First-principles data

Crystal & Space group & Functional & Remark & ΔE_mix vs. P312 RbGaGeBr₆ and P312 RbGaGeCl₆ [meV atom⁻¹] \\
\hline
RbGaGeBr₂Cl₄ & C2 & MACE-MPA-0 (machine-learned potential) & doubtful: the cell and its end members may not have kept one structure & 0.098 \\
RbGaGeBr₅Cl & P1 & HSE06 & doubtful: it includes the strain energy of another functional's geometry & 0.001 \\